Simulation summary

We ran r²SCAN on CrIr₂ (Pnma) and found that its ⟨q_Bader⟩(Cr) is 1.01 e and its ⟨q_Bader⟩(Ir) is -0.50 e. When Sr₃Rh₂Cu (R-3c) is calculated with r²SCAN, the real part of the dielectric function at 633 nm is 0.22 and the imaginary relative permittivity (2nk) at 633 nm is 11. When MgMnRh₂C (P4/mmm) is calculated with r²SCAN, the V/N is 13 Å^3/atom. When Ba2RuRhSi2 (P-4m2) is calculated with r2SCAN+rVV10, the CIE L* is 62, the a* (CIELAB colour) is 6, the CIE 1976 b* coordinate is -12 and the CIELAB chroma C* is 13. When C19H30I2N5Rh (P1) is calculated with HSE06, the calculated lowest direct bandgap is 4.38 eV, the calculated band gap in the presence of spin-orbit coupling is 4.15 eV and the calculated direct gap Eg,dir with spin-orbit coupling included is 4.15 eV. When Cr₂Pd₉Pt (P4/mmm) is calculated with r2SCAN+SOC, the magnetocrystalline anisotropy coefficient is -0.62 MJ/m³ and the magnetocrystalline anisotropy energy is -0.34 meV per magnetic atom. When ErPdSn (Pnma) is calculated with r²SCAN, the heat of formation is -1.0 eV per atom. We ran r²SCAN on TiCo₂Al₃ (P4/mmm) and found that its interband part of Im ε(ω) at a photon energy of 0.5 eV is 62, its interband part of Im ε(ω) at a photon energy of 0.75 eV is 41, its interband part of Im ε(ω) at a photon energy of 1 eV is 31, its interband part of Im ε(ω) at a photon energy of 1.25 eV is 23, its interband part of Im ε(ω) at a photon energy of 1.5 eV is 21 and its interband part of Im ε(ω) at a photon energy of 2 eV is 16. When Rh2SnAs (P21/m) is calculated with r²SCAN, the Fermi-level density of states g(EF) in the presence of SOC is 0.18 per eV per atom. When La₂CuAg (Pmc2₁) is calculated with r²SCAN, the heat of formation is -0.2 eV per atom. We ran r²SCAN on Li₅CuS₃ (C2/c) and found that its r2SCAN band gap before spin-orbit correction is 2.57 eV. We ran r2SCAN+U on Sr2Mn(OH)6 (P21/c) and found that its total magnetic moment per atom is 0.0 μB/atom. When Mg₅Cu₄Ag (P4/mmm) is calculated with r²SCAN, the CIE L* is 92, the a* (CIELAB colour) is -4, the CIE 1976 b* coordinate is 0.00 and the CIELAB chroma C* is 4. We ran r²SCAN on Np2NCl3 (C2/m) and found that its calculated lowest direct bandgap is 0.78 eV and its calculated band gap in the presence of spin-orbit coupling is 0.61 eV. We ran r²SCAN on Rh (Cmcm) and found that its CIE L* is 90, its a* (CIELAB colour) is 0.00, its CIE 1976 b* coordinate is 1 and its CIELAB chroma C* is 1. We ran r2SCAN+rVV10 on K2ScCrSe4 (P2/m) and found that its V/N is 24 Å^3/atom. We ran r²SCAN on Rh₄PdPt₄ (I4/mmm) and found that its rhodium site moment is 0.98 μB, its palladium site moment is 0.43 μB and its platinum site moment is 0.37 μB. We ran r2SCAN+rVV10 on Y₄SbP₂ (Cmcm) and found that its first-neighbor distance r(Y–P) is 2.71 angstrom and its first-neighbor distance r(Y–Sb) is 3.04 angstrom. When C₂₁H₂₅NO₆ (P1) is calculated with r2SCAN+rVV10, the C 2p orbital occupancy per atom is 2.8, the occupied C 2p band centre relative to the VBM is -4.45 eV, the H 1s orbital occupancy per atom is 0.7, the occupied H 1s band centre relative to the VBM is -5.13 eV, the O 2p orbital occupancy per atom is 4.4 and the occupied O 2p band centre relative to the VBM is -3.64 eV. When Pb3TiO6 (Cmc21) is calculated with GW (G0W0 from r2SCAN), the calculated electronic band gap is 2.2 eV. We ran r2SCAN+rVV10 on BaCaCdCl₆ (P-31c) and found that its energy separation between the two highest valence bands is 0.00 eV. We ran r2SCAN+rVV10 on Sr₄Sb₂O (P2₁/m) and found that its energy separation between the two highest valence bands is 0.13 eV. We ran r²SCAN on ZrCo₆Zn₅ (Cmmm) and found that its total magnetic moment per atom is 0.0 μB/atom. We ran r²SCAN on RbBO2 (R-3c) and found that its Vzz(Rb) is -1.22 ×10²¹ V/m², its EFG asymmetry (Rb) is 0.99, its magnitude of the Rb quadrupole coupling constant is 3.93 MHz, its frequency of the uppermost Rb NQR line is 2.26 MHz, its Vzz(B) is 2.44 ×10²¹ V/m² and its EFG asymmetry (B) is 0.77. We ran r²SCAN on Ag₃Zn (I4/mmm) and found that its Ag 4d projected DOS at the Fermi level (states/eV per Ag atom) is 0.040 and its Zn 3d projected DOS at the Fermi level (states/eV per Zn atom) is 0.004. When CeAuI5 (C2/c) is calculated with r2SCAN+rVV10, the V/N is 42 Å^3/atom. When ordered W₀.₅Mo₀.₅B (I-4m2) is calculated with r²SCAN, the shear modulus of elasticity is 218 GPa, the Young's modulus of elasticity is 540 GPa, the Poisson's ratio σ is 0.24, the calculated density is 12.1 g/cm³, the B is 342 GPa and the universal anisotropy factor AU is 0.10. When Rb2Au3Tl (Pmma) is calculated with r²SCAN, the ⟨q_Bader⟩(Rb) is 0.77 e, the ⟨q_Bader⟩(Au) is -0.50 e and the ⟨q_Bader⟩(Tl) is -0.05 e. We ran r2SCAN+rVV10 on RbScSiSe₄ (P2₁/m) and found that its electron DOS mass mde is 1.8 mₑ, its 300 K effective density of conduction-band states NC is 6e+19 cm^-3, its spacing of the two lowest CBs is 0.24 eV, its effective hole mass is 1.0 mₑ, its mh* (DOS) is 3.4 mₑ and its effective DOS Nv (T = 300 K) is 1.5e+20 cm^-3. We ran r2SCAN+rVV10 on C₁₃H₁₅N₃O₂S (P-1) and found that its energy above the hull (EAH) is 246 meV/atom, its cohesive energy of the solid is 4.77 eV per atom and its calculated density is 1.46 g/cm³. We ran HSE06 on Ge₇F₁₆ (Cc) and found that its calculated lowest direct bandgap is 5.81 eV and its calculated band gap in the presence of spin-orbit coupling is 5.78 eV. We ran r²SCAN on GdAsO₃ (P2₁/c) and found that its depth of the opposite-spin VBM below the overall VBM is 0.05 eV and its E_CBM(opposite spin) − E_CBM is 0.21 eV.